At the rev-vdW-DF2 level, subsurface interstitial F under the Si-terminated hexagonal MoSi2(10-11) surface (weakest-bound F at 9.8 atoms/nm² (7/cell), most stable site at 2.15–4.3 Å depth, others still adsorbed) (remark: metastable, as a structure with a displaced host atom lies lower) shows a height h of F above the top atoms of the bare surface of -3.11 Å, a shortest d(F–Si) of 1.86 Å, a shortest d(F–Mo) of 2.11 Å, a shortest distance from this fluorine atom to another fluorine atom of the layer of 5.03 Å and a QTAIM charge of F of -0.95 e. At the rev-vdW-DF2 level, subsurface interstitial F under the Al-terminated θ-CuAl2(001) surface (1.4 F atoms/nm², most stable site 2.15 to 5 Å deep) shows a height h of F above the top atoms of the bare surface of -4.54 Å, a shortest d(F–Al) of 1.80 Å and a QTAIM charge of F of -1.04 e. According to rev-vdW-DF2, subsurface F interstitial in Rh(100) (weakest-bound F at 10.4 atoms/nm² (6/cell), most stable site at 2.15–4.3 Å depth, others still adsorbed) has a height h of F above the top atoms of the bare surface of -2.69 Å, a shortest d(F–Rh) of 2.00 Å, a shortest distance from this fluorine atom to another fluorine atom of the layer of 5.15 Å and a QTAIM charge of F of -0.62 e. At the rev-vdW-DF2 level, subsurface interstitial F under the Si-terminated C49-TiSi2(021) surface (axes a < c < b, the most weakly bound atom of an adsorbed layer of 9.8 F atoms/nm² (8 per cell), with the others left on the surface, most stable site up to 2.37 Å deep) (remark: the real surface would probably be partly covered by its own adatoms; a host atom moved far off its site; metastable, as a structure with a displaced host atom lies lower) shows a height h of F above the top atoms of the bare surface of -1.13 Å, a shortest d(F–Si) of 2.02 Å, a shortest d(F–Ti) of 2.03 Å, a shortest distance from this fluorine atom to another fluorine atom of the layer of 2.48 Å and a QTAIM charge of F of -0.86 e.